MgIn<sub>2</sub>TiN<sub>4</sub> (P-6m2), (11-20) surface, 7.0 Å thick film by DFT-PBE (remark: doubtful: it includes the strain energy of another functional's geometry) → surface energy 1.20 J/m²
InGa<sub>2</sub>P<sub>3</sub> (Cmc2<sub>1</sub>), (110) surface, 3.9 Å thick film by DFT-PBEsol → surface energy 0.58 J/m²
NiCu (P-6m2), (11-20) surface, 4.9 Å thick film by DFT-PBEsol → surface energy 2.35 J/m²
Hf4C3N (R-3m), (11-20) surface, 4.9 Å film by DFT-PBE (remark: doubtful: it includes the strain energy of another functional's geometry) → surface energy 3.69 J/m²